| Formula | Symmetry | Method | Formation energy from the elements [eV/atom] |
|---|---|---|---|
| TlV3O12Se2 | P6_3, hexagonal | r2SCAN+rVV10 | -1.86 |
| MnLi4OCl4 | P-3m1, trigonal | r²SCAN | -1.95 |